DFT results

1. Sn$_{2}$Ge$_{4}$SiC in Fmm2, +2.4% uniaxial strain along [001], other dimensions held: DFT-HSE06 density of states within about 0.2 eV of the Fermi level 0.012 states/eV per atom, energy relative to the unstrained cell 5.232 meV/atom, uniaxial stress, positive in tension 3.134 GPa
2. ZnGa2SSe3 in P1: mBJ hole mass (harmonic mean over directions) 0.510 m_e